r2SCAN with HSE06 band edges predicts that Cl on O's site in BaZn(BO3)F (P-6) has a number of unpaired electrons in the +1 charge state of 0.00, a number of unpaired electrons in the 0 charge state of 1 and a number of unpaired electrons in the -1 charge state of 0.00.
DFT (r2SCAN) predicts that a neutral phosphorus-site vacancy in CoZr2P (P21/m) (phosphorus chemical potential at its upper limit) has a formation energy of 4.44 eV.
r2SCAN+rVV10 with HSE06 band edges predicts that selenium-site nitrogen in Mg4TeSe2S (P-4m2) (remark: further charges may be stable) has a charge-state transition level (0/1-) referenced to the VBM of 0.86 eV and a charge-state transition level (0/1-) under the CBM of 2.00 eV.
r2SCAN with HSE06 band edges gives Li on Ca's site in Ca2SiS4 (Pnma) (site 4a at 0 0 0, in the growth that favours it most) a charge-state +1 formation energy (E_F at the VB maximum) of 0.86 eV, a charge-state 0 formation energy (E_F at the VB maximum) of 0.98 eV and a charge-state -1 formation energy (E_F at the VB maximum) of 2.08 eV.